Within CHGNet 0.3.0 (machine-learned potential), TiTaO4 in Cmmm, #65 (-1% uniaxial strain along [010]) is found to have an atomic volume of 11 A^3/atom.
Within MACE-MPA-0+D3(BJ) (machine-learned potential), Cs2PbO3 in Cmcm, #63 (+3% biaxial strain in the (001) plane) is found to have an atomic volume of 24 A^3/atom.